DFT results

Q: What does r2SCAN meta-GGA give for the (100) surface of Mg2Cd3S4Se (Imm2) (8.2 Å film)?
A: The γ_surf is 0.51 J m⁻².

Q: What does SevenNet-0 (machine-learned potential) give for the (110) facet of cubic TiPdNiGa (F-43m, #216) (4.2 Å film)?
A: The γ_surf is 1.19 J m⁻².

Task: estimate the PET-OMat-S (machine-learned potential) result for the (110) facet of orthorhombic Pt3Ni (Pmmm, #47) (6.6 Å film).
Answer: γ_surf 1.62 J m⁻²

Q: What does GGA-PBEsol give for the (110) surface of CoPdZn2 (P4/mmm) (8.2 Å film)?
A: The γ_surf is 1.74 J m⁻².